Computed values

[HISS] monoclinic HfO2 [P2_1/c], H interstitial defect adjacent to a H interstitial defect (H(i)–H(i)), net spin 1 μB at charge -1 and 0 μB at charge -2, in a metastable form at charge -2 (remark: one charge is never the lowest (negative U); the pair isn't bound at some charges; such values missed their lab check): vertical photoionisation energy for electron release from charge state -2 = 4.95 eV